DFT results

MnYSi (P4/nmm, #129) was studied in DFT (r2SCAN), where its mean density of states in a window of roughly ±0.2 eV centred on EF equals 0.484 states/eV per atom, its spin polarization around the Fermi energy equals -59.97 % and its maximum local spin moment equals 2.331 Bohr magnetons.
Within DFT (PBEsol), the (001) rocksalt indium nitride surface (11.6 Å thin film) is found to have a mean density of states in a window of roughly ±0.2 eV centred on EF of 0.156 states/eV per atom.
the (110) Hf3CN2 surface (I4/mmm, #139) (11.4 Å thin film) was studied in DFT (PBEsol), where its mean density of states in a window of roughly ±0.2 eV centred on EF equals 0.248 states/eV per atom.
A sheet of W2NbS5Se (Cm, #8) (number of layers: 1) was studied in DFT (LDA), where its mean density of states in a window of roughly ±0.2 eV centred on EF equals 0.399 states/eV per atom.
hcp zinc was studied in DFT (PBE), where its mean density of states in a window of roughly ±0.2 eV centred on EF equals 0.198 states/eV per atom and its mean magnitude of the group velocity on the Fermi surface equals 13.75 10⁵ m/s.
Within PW91, TaZrC2 (P4/mmm, #123) is found to have a mean density of states in a window of roughly ±0.2 eV centred on EF of 0.289 states/eV per atom and a mean magnitude of the group velocity on the Fermi surface of 7.350 10⁵ m/s.
the (0001) hcp thallium surface (5.6 Å thin film) was studied in DFT (PBE), where its mean density of states in a window of roughly ±0.2 eV centred on EF equals 0.947 states/eV per atom.
Within DFT (r2SCAN), the (010) NiFe2 surface (Immm, #71) (6.8 Å thin film) is found to have a mean density of states in a window of roughly ±0.2 eV centred on EF of 0.787 states/eV per atom, a spin polarization around the Fermi energy of -61.78 % and a maximum local spin moment of 3.048 Bohr magnetons.